Computed values

reaction Ru(dmpd)2* + O* → Ru(CH3C(CH)CHC(CH2)CH3)(dmpd)* + OH* on Ru(0001) precovered with 7.5 O per nm², 1.59 nm² cell, dmpd: 2,4-dimethylpentadienyl | optB88-vdW//rev-vdW-DF2 (remark: the same calculation in rev-vdW-DF2 missed its lab check on clean surfaces' barriers; the clean surface's cell may differ in width) | change in transition-state energy from the clean surface, with both energies relative to the gas: 0.63 eV
reaction (CH3)2NNH2* → N(CH3)2* + NH2* on Ir(111) precovered with 1.9 (MeCp) per nm², surface cell area 1.61 nm² | rev-vdW-DF2 (remark: this method missed its lab check on clean surfaces' barriers; the clean surface's cell may differ in width) | change in transition-state energy from the clean surface, with both energies relative to the gas: 0.58 eV
reaction Rh(EtCp)(chd)* → Rh(EtCp)* + chd* on Rh(111) precovered with 10.2 H per nm², 1.57 nm² cell, chd: 1,3-cyclohexadiene | rev-vdW-DF2 (remark: this method missed its lab check on clean surfaces' barriers; DFT didn't follow the whole path; it binds differently on the clean surface) | change in transition-state energy from the clean surface, with both energies relative to the gas: 0.33 eV